DFT results

Crystal & Space group & Case & Theory & Result \\
\hline
CuAu-I-type Ga$_2$AsSb & - & (001) biaxial strain, ε = -2.4% & GGA-PBEsol & lowest ω$_{opt}$(Γ) (< 0 if imaginary) 55.41 cm-1 \\
AuBiS$_2$ & No. 187 & - & PET-OMAD-S (machine-learned potential) & stiffness matrix element C11 43.58 GPa; stiffness matrix element C12 42.04 GPa; stiffness matrix element C13 49.20 GPa; stiffness matrix element C33 212.4 GPa; stiffness matrix element C44 -1.01 GPa \\